DFT results

r2SCAN+U run on In₃CrO₆ [#14] finished: electron occupation of the 5s subshell per indium atom = 0.6, occupied In 5s band center relative to the valence band maximum = -5.56 eV, electron occupation of the 5p subshell per indium atom = 0.7, occupied In 5p band center relative to the valence band maximum = -3.95 eV, electron occupation of the 3d subshell per chromium atom = 4.1, occupied Cr 3d band center relative to the valence band maximum = -1.90 eV
DFT (r2SCAN) run on KPdZrF₇ [#52] finished: electron density-of-states effective mass = 14 m₀, 300 K effective density of conduction-band states NC = 1.3e+21 cm^-3, energy difference from the first conduction band to the next with the same spin = 0.00 eV, hole effective mass mp* = 16 m₀, valence band DOS mass = 13 m₀, VB effective density of states at 300 K = 1.2e+21 cm^-3
r2SCAN+rVV10 run on C₅H₄N₂O₄Zn [#14] finished: bulk modulus = 33 GPa
DFT (r2SCAN) run on NbPdGa [#107] finished: electron occupation of the 4d subshell per niobium atom = 4.3, band center ε_4d − EF of occupied Nb states = -2.34 eV, electron occupation of the 4d subshell per palladium atom = 9.2, band center ε_4d − EF of occupied Pd states = -3.81 eV, electron occupation of the 4s subshell per gallium atom = 1.0, band center ε_4s − EF of occupied Ga states = -7.52 eV
r2SCAN+U run on LiAgPuO₄ [#74] finished: first-neighbor distance r(Pu–O) = 1.85 Å, first-neighbor distance r(Li–O) = 2.01 Å, first-neighbor distance r(Ag–O) = 2.14 Å
DFT (r2SCAN) run on LaSc2Zn6 [P6/mmm] finished: net magnetic moment μ = 0.08 μB per atom
DFT (r2SCAN) run on TiPd14Cu [P4/mmm] finished: abs. cross section per particle volume (small sphere in water, 400–700 nm) = 14 μm²/μm³, abs. cross section per particle volume (small sphere in water, 700–1350 nm) = 2.9 μm²/μm³
DFT (r2SCAN) run on K4BaGe3O9 [C2] finished: mh* at 6° from [101] = 18 m₀, m*h,b = 36 m₀